First-principles data

substitutional N on the Si sublattice with added H, close to the interface of SiO2 on Si(001) (model 2), 0.8 Å into the amorphous SiO2 from interface 1 by r²SCAN (remark: one site in one model; includes a wider rearrangement of the stack; its rebonding leaves an atom further out short of a bond; its depth differs with its charge; not checked against measurements) => passivation energy relative to H2 molecules (negative if exothermic) with the Fermi level at Si midgap -1.55 eV
a C vacancy with added 4 H near the interface of SiO2 on the polar faces of 4H-SiC, 3.8 Å into the 4H-SiC from interface 1, the Si face, (0001), of 4H-SiC against SiO2 by r²SCAN (remark: one site in one model; not checked against measurements) => energy of the passivation reaction with atoms taken from or returned to H2 molecules, for a Fermi level in the middle of the 4H-SiC band gap (negative when exothermic) -0.77 eV
Si dangling bond (backed by two Si and one O) with added H near the interface of Al-doped HfO2/SiO2 on Si(001), 0.6 Å into the Si from interface 1, the upper (001) face of Si against SiO2 by r²SCAN (remark: one site in one model; a lower structure may be missing; the same calculation in HSE06 missed its lab check) => passivation energy relative to H2 molecules (negative if exothermic) with the Fermi level at Si midgap -1.31 eV
V_O–2H complex near the a-Al2O3/β-Ga2O3(-201) interface, 3.3 Å into the β-Ga2O3 from interface 1 by HSE06 (remark: one site in one model; includes a wider rearrangement of the stack; its depth differs with its charge; not checked against measurements) => passivation reaction energy (negative if exothermic) exchanging atoms with H2 molecules (Fermi level at mid-gap of β-Ga2O3) -1.28 eV
nitrogen substituting for oxygen together with added hydrogen near the amorphous Al2O3/amorphous In3GaZn2O8 interface, 0.1 Å into the amorphous In3GaZn2O8 from interface 1 by HSE06 (remark: one site in one model; includes a wider rearrangement of the stack; its depth differs with its charge; the passivant doesn't stay bonded at the defect; not checked against measurements) => ΔE_pass relative to H2 molecules, E_F at mid-gap of a-In3GaZn2O8 (negative = exothermic) -1.37 eV
nitrogen dangling bond with three Ga neighbours plus an added H atom, near the interface of Si3N4 grown on the polar faces of GaN, 1.0 Å into the GaN from interface 2, the N face, (000-1), of GaN against Si3N4 by r²SCAN (remark: one site in one model; a lower structure may be missing; not checked against measurements) => reaction energy ΔE of passivation by atom exchange with H2 molecules, for a Fermi level in the middle of the GaN band gap (ΔE < 0 if exothermic) -2.02 eV
Si dangling bond (backed by three Si) with added H near the interface of SiO2 on Si0.75Ge0.25(001) strained to Si, 0.8 Å into the Si0.75Ge0.25 from interface 2 by r²SCAN (remark: one site in one model; a lower structure may be missing; the same calculation in HSE06 missed its lab check) => reaction energy ΔE of passivation by atom exchange with H2 molecules, for a Fermi level in the middle of the Si0.75Ge0.25 band gap (ΔE < 0 if exothermic) -1.04 eV
nitrogen substituting for oxygen together with added hydrogen near the amorphous HfO2/amorphous In2O3 interface, 2.3 Å into the amorphous In2O3 from interface 1 by r²SCAN (remark: one site in one model; includes a wider rearrangement of the stack; the passivant doesn't stay bonded at the defect; its depth differs with its charge; not checked against measurements) => ΔE_pass relative to H2 molecules, E_F at mid-gap of a-In2O3 (negative = exothermic) -2.06 eV
a regular As-As bond with added H near the interface of Al2O3 on As-terminated In0.5Ga0.5As(001), 1.2 Å into the In0.5Ga0.5As from interface 2, the lower As-terminated (001) face of In0.5Ga0.5As against Al2O3 by HSE06 (remark: one site in one model; a lower state of another sort isn't counted; the passivant doesn't stay bonded at the defect; not checked against measurements) => reaction energy ΔE of passivation by atom exchange with H2 molecules, for a Fermi level in the middle of the In0.5Ga0.5As band gap (ΔE < 0 if exothermic) -0.48 eV
Zn vacancy with added H near the interface of amorphous Al2O3 on ZnO(11-20), 2.3 Å into the ZnO from interface 1 by r²SCAN (remark: one site in one model; not checked against measurements) => reaction energy ΔE of passivation by atom exchange with H2 molecules, for a Fermi level in the middle of the ZnO band gap (ΔE < 0 if exothermic) -2.61 eV
nitrogen substituting for oxygen together with added hydrogen near the amorphous HfO2/amorphous In3GaZn2O8 interface, 0.5 Å into the amorphous In3GaZn2O8 from interface 1 by HSE06 (remark: one site in one model; includes a wider rearrangement of the stack; the passivant doesn't stay bonded at the defect; not checked against measurements) => ΔE_pass relative to H2 molecules, E_F at mid-gap of a-In3GaZn2O8 (negative = exothermic) -1.17 eV
carbon substituting for oxygen together with added hydrogen near the amorphous HfO2/amorphous InGaZn4O7 interface, 3.7 Å into the amorphous InGaZn4O7 from interface 1 by HSE06 (remark: one site in one model; includes a wider rearrangement of the stack; an unsure charge correction; the passivant doesn't stay bonded at the defect; not checked against measurements) => ΔE_pass relative to H2 molecules, E_F at mid-gap of a-InGaZn4O7 (negative = exothermic) -2.37 eV
near-interface Si dangling bond (back bonds to two Si, one O) with H added, Hf0.5Zr0.5O2/SiO2 on Si(001), 0.5 Å into the Si from interface 4, the lower (001) face of Si against SiO2 by HISS (remark: one site in one model; a lower structure may be missing; the same calculation in HSE06 missed its lab check) => passivation energy relative to H2 molecules (negative if exothermic) with the Fermi level at Si midgap -1.44 eV
complex of added H and an N dangling bond (two Si nearest neighbors) in the vicinity of the Si3N4/Si(001) interface, 3.3 Å into the amorphous Si3N4 from interface 2 by HISS (remark: one site in one model; a lower structure may be missing; not checked against measurements) => passivation energy relative to H2 molecules (negative if exothermic) with the Fermi level at Si midgap -1.88 eV